Calculated properties

copper (110) surface, bare before adsorption, with 16.7 × 10¹⁴ O atoms/cm² adsorbed, 0.72 nm² surface cell | r²SCAN+rVV10 (remark: a rebuilt layer, which a real surface needn't reach; from a provisional projection; r2SCAN+rVV10's magnetism here may be an artefact) | mean O-Cu ICOHP (added O bonded to 4 Cu, with at least one of those over 0.6 Å above it): -2.27 eV | mean O-Cu bond order ICOBI (added O bonded to 4 Cu, with at least one of those over 0.6 Å above it): 0.27